DFT results

r2SCAN on rescaled PBEsol geometries run on platinum (space group #225) (remark: not checked against measurements) finished: bulk ballistic conductance per unit area along [10-1] at 300 K = 2.03 ×10¹⁵ S/m²